Computed values

Crystal; Case; Functional; Bader charge q of the nickel atom [e]; Q_Bader(ligands, total) [e]; Displacement of the Ni atom away from the surface [Å]; Shortest surface bond of the Ni atom [Å]; Nb(Ni–surface), remaining
(10-14) NiCl2 with one additional NiCl2 unit; "added Ni atom (originally bonded to 4 Cl) carrying 1 Me2amd (the surface has 1 Cl fewer; Me2amd = N,N'-dimethylacetamidinate), 1.44 nm² cell"; r²SCAN+rVV10; 1.07; -0.34; 0.64; 2.19; 2
(110) facet of NiF2; top Ni atom (originally bonded to 5 F) carrying 1 NMe2 (the surface has 1 F fewer), 1.20 nm² cell; r²SCAN+rVV10; 1.36; -0.40; 0.06; 2.05; 5